{"compound": "gas-phase electron-impact dissociative ionization Sn(OH) + e⁻ → Sn⁺ + OH + 2e⁻", "method": "B2GP-PLYP-D3(BJ)//ωB97X-D3(BJ)", "remark": "not checked against measurements", "thermochemical threshold E_th(0 K) [eV]": 10.79}
{"compound": "gas-phase electron-impact dissociative ionization IrI(CO)3 + e⁻ → CO⁺ + IrI(CO)2 + 2e⁻", "method": "CCSD(T)//ωB97X-D3(BJ)", "remark": "not checked against measurements", "thermochemical threshold E_th(0 K) [eV]": 15.51}
{"compound": "the gas-phase dissociative ionization e⁻ + ZrOCl2 → ZrCl2 + O⁺ + 2 e⁻", "method": "CCSD(T)//ωB97X-D3(BJ)", "remark": "not checked against measurements", "thermochemical threshold E_th(0 K) [eV]": 21.21}
{"compound": "H atom loss on electron ionization of gaseous AsH2(CF3) leaving a rearranged AsH(CF3)⁺ cation and 2 free electrons", "method": "ωB97M-V//ωB97X-D3(BJ)", "remark": "not checked against measurements", "thermochemical threshold E_th(0 K) [eV]": 11.88}
{"compound": "dipolar dissociation (DD) channel e⁻ + GeOF → F⁻ + [GeO]⁺ + e⁻ (gas phase)", "method": "r2SCAN-D4//ωB97X-D3(BJ)", "remark": "not checked against measurements", "thermochemical threshold E_th(0 K) [eV]": 10.44}
{"compound": "gas-phase dissociative electron attachment e⁻ + AlH2(OiPr) → AlH(OiPr) + H⁻", "method": "B2GP-PLYP-D3(BJ)//ωB97X-D3(BJ)", "remark": "not checked against measurements", "thermochemical threshold E_th(0 K) [eV]": 3.00}
{"compound": "the gas-phase dissociative electron attachment e⁻ + Ta(NEtMe) → Ta⁻ + NEtMe", "method": "r2SCAN-D4//ωB97X-D3(BJ)", "remark": "not checked against measurements; an atom's spin-orbit lowering may be too small", "thermochemical threshold E_th(0 K) [eV]": 3.44}
{"compound": "gas-phase dissociative ionization e⁻ + ZnH(OSiMe3) → Zn(OSiMe3) + H⁺ + 2 e⁻", "method": "PBE0-D3(BJ)//ωB97X-D3(BJ)", "remark": "not checked against measurements", "thermochemical threshold E_th(0 K) [eV]": 16.99}
{"compound": "gas-phase dissociative ionization e⁻ + Ge(NHMe)(NEtMe) → Ge(NHMe)⁺ + NEtMe + 2 e⁻", "method": "ωB97M-V//ωB97X-D3(BJ)", "remark": "not checked against measurements", "thermochemical threshold E_th(0 K) [eV]": 9.58}
{"compound": "gas-phase ion-pair formation e⁻ + Zn(OiPr) → Zn⁺ + OiPr⁻ + e⁻", "method": "r2SCAN-D4//ωB97X-D3(BJ)", "remark": "not checked against measurements", "thermochemical threshold E_th(0 K) [eV]": 9.11}
{"compound": "gas-phase dissociative electron attachment e⁻ + ZnEt(NMe2) → ZnEt⁻ + NMe2", "method": "r2SCAN-D4//ωB97X-D3(BJ)", "remark": "not checked against measurements", "thermochemical threshold E_th(0 K) [eV]": 2.00}
{"compound": "gas-phase electron-impact dissociative ionization SbH2F + e⁻ → F⁺ + SbH2 + 2e⁻", "method": "CCSD(T)//ωB97X-D3(BJ)", "remark": "not checked against measurements", "thermochemical threshold E_th(0 K) [eV]": 21.69}
{"compound": "gas-phase dissociative ionization e⁻ + Ru(CO)4(CNMe) → Ru(CO)4 + CNMe⁺ + 2 e⁻", "system": "CNMe: methyl isocyanide", "method": "ωB97M-V//ωB97X-D3(BJ)", "remark": "not checked against measurements", "thermochemical threshold E_th(0 K) [eV]": 12.99}
{"compound": "DEA reaction of an isolated Ti(NH2) molecule yielding Ti⁻ and neutral NH2", "method": "r2SCAN-D4//ωB97X-D3(BJ)", "remark": "not checked against measurements", "thermochemical threshold E_th(0 K) [eV]": 3.16}
{"compound": "gas-phase dissociative ionization e⁻ + Mo(MeCp)(CO)2 → Mo(CO)2 + MeCp⁺ + 2 e⁻", "method": "ωB97M-V//ωB97X-D3(BJ)", "remark": "not checked against measurements; a ground state's spin is unsure", "thermochemical threshold E_th(0 K) [eV]": 12.45}
{"compound": "dipolar dissociation (DD) channel e⁻ + NiOBr → Br⁻ + [NiO]⁺ + e⁻ (gas phase)", "method": "r2SCAN-D4//ωB97X-D3(BJ)", "remark": "not checked against measurements", "thermochemical threshold E_th(0 K) [eV]": 9.17}